Calculated properties

Task: estimate the WC result for Zn substituting for Li in LiMgH3 in R-3 (1 in 8) (remark: doubtful).
Answer: total spin moment ms of the cell 0.354 μB and largest local magnetic moment (spin contribution) 0.092 μB

Q: What does r2SCAN give for HgSbTeI in Cm?
A: The theoretical bandgap is 1.01 eV.

Q: What does PBEsol give for Zr6Al2P in P-62m?
A: The volume is 19.9 Å3/atom.

Task: estimate the PBEsol result for antimony substituting for selenium (Sb_Se) in a sheet of ZrSn2Se6 (1 out of 24).
Answer: substitution energy 0.71 eV

Q: What does DD-r2SCANH give for HfSiO4 in I41/amd?
A: The theoretical width of the largest electronic gap close to EF is 8.667 eV and the theoretical gap between the highest occupied and lowest unoccupied levels is 8.667 eV.
As measured, HfSiO4 (amorphous) has a band gap of 6.0 eV.

Q: What does r2SCAN+D3(BJ) give for the (001) surface of BiBO3 in P21/c (7.9 Å film)?
A: The VBM depth below vacuum is 5.94 eV.

Task: estimate the HISS result for the (110) surface plane of ScRhCuAl in F-43m (6.5 Å thin film).
Answer: workfunction 4.08 eV

Q: What does r2SCAN give for Ge substituting for Ga in In3GaAs3Sb in R3m (1 in 4) (remark: doubtful: two programs disagree under PBEsol)?
A: The c lattice constant is 42.42 Å.